SG4 run on ZnYAl4 (Immm, orthorhombic) finished: density of states within about 0.2 eV of the Fermi level = 0.346 states/eV per atom
DFT (PBEsol) run on Mg3Ir2RhAl3 (P-62m, hexagonal) finished: density of states within about 0.2 eV of the Fermi level = 0.387 states/eV per atom, shear modulus (Hill average) = 59.46 GPa, Young's modulus (Hill average) = 155.2 GPa, elastic constant C11 = 232.7 GPa, elastic constant C12 = 113.0 GPa, elastic constant C13 = 85.34 GPa
r2SCAN meta-GGA run on Li2CuSn (F-43m, cubic) finished: density of states within about 0.2 eV of the Fermi level = 0.252 states/eV per atom, mean Fermi velocity = 10.22 10⁵ m/s
r2SCAN meta-GGA run on Ru5Pb3 (Cmmm, orthorhombic) finished: density of states within about 0.2 eV of the Fermi level = 0.603 states/eV per atom, spin polarisation near the Fermi level = 44.48 %, largest spin moment on one atom = 2.169 μB
BLYP run on Ca2Zn3 (Immm, orthorhombic) finished: density of states within about 0.2 eV of the Fermi level = 0.615 states/eV per atom
optB88-vdW run on Co2HfSi2 (I4/mmm) finished: density of states within about 0.2 eV of the Fermi level = 0.535 states/eV per atom
LDA (VWN) run on MoN (molybdenum mononitride) (P63/mmc, hexagonal), +1% strain along the [0001] axis, no transverse cell relaxation finished: density of states within about 0.2 eV of the Fermi level = 0.394 states/eV per atom
r2SCAN-L run on TaSi2 (tantalum disilicide) (Cmcm, orthorhombic) finished: density of states within about 0.2 eV of the Fermi level = 0.386 states/eV per atom
HISS+SOC run on Ti2Pt (I4/mmm, tetragonal) finished: density of states within about 0.2 eV of the Fermi level = 0.375 states/eV per atom, mean Fermi velocity = 7.306 10⁵ m/s
BLYP run on WRuN (C2/m, monoclinic) finished: density of states within about 0.2 eV of the Fermi level = 0.584 states/eV per atom
DFT (PBEsol) run on ZrHfN2 (R-3m, rhombohedral) finished: density of states within about 0.2 eV of the Fermi level = 0.312 states/eV per atom, mean Fermi velocity = 8.846 10⁵ m/s, Drude plasma energy (mean over directions) = 8.227 eV, Drude plasma energy (in the basal plane) = 8.479 eV, Drude plasma energy (along c) = 7.698 eV, resistivity times mean free path, ρλ (mean over directions) = 7.327 10⁻¹⁶ Ω m²
OFR2 run on WRuCoNi (Pmmm, orthorhombic), (001)-plane biaxial strain: +3% finished: density of states within about 0.2 eV of the Fermi level = 0.759 states/eV per atom, mean Fermi velocity = 2.920 10⁵ m/s, spin polarisation near the Fermi level = -1.84 %, largest spin moment on one atom = 0.877 μB